With r²SCAN+rVV10 with HSE06 band edges, we obtain for the point defect V_Zr in ZrIn₃Sc₃Se₈ (R-3m) (under the most favorable growth conditions for the defect) (remark: further charges may be stable) a formation energy with Fermi level in mid gap of 1.62 eV.
With r²SCAN with HSE06 band edges, we obtain for the point defect V_O in Mo₄ThRb₄O₁₆ (C2/c) (Wyckoff position 8f (0.18, 0.29, 0.08), at the chemical potential limit most favorable to the defect) (remark: further charges may be stable) a formation energy with Fermi level in mid gap of 0.61 eV.